DFT results

Crystal; System; Functional; Remark; Result
hexagonal WSe2(0001) grown on tetragonal BaCu2O2(100); -; r²SCAN+rVV10 with HSE06 band edges; -; "valence-band offset (WSe2 minus BaCu2O2) -0.39 eV; conduction-band offset (WSe2 minus BaCu2O2) -1.55 eV"
trigonal Sb2Te(0001)/tetragonal ZnP2(001) interface; -; r²SCAN+rVV10 with HSE06 band edges; this method failed a lab check: a barrier's change between two metals on one substrate; "barrier height ΦBn 1.12 eV; barrier height ΦBp 1.01 eV"
B substituting for Si at the C54-TiSi2(010)/Si(001) interface; 1.35×10¹⁴ per cm²; HSE; "another sort of site lies lower; an idealized interface; the same calculation in r2SCAN failed its lab check"; ΔΦBn (doped − undoped) 0.24 eV
cubic BaF2(111) on top of cubic NbN(100); -; r²SCAN+rVV10; this method missed its lab check; zero-frequency relative permittivity of the film in the normal direction 7.40